Calculated properties

GFN1-xTB (tight binding) predicts that B1 InN (biaxially strained by +2.4% in the (001) plane, cell otherwise fixed) has a strain energy per atom of 16.55 meV/atom and an average in-plane stress (tensile positive) of 6.901 GPa.
rVV10 gives WMo3Se4Te4 [P3m1] a heat of formation of -0.33 eV per atom.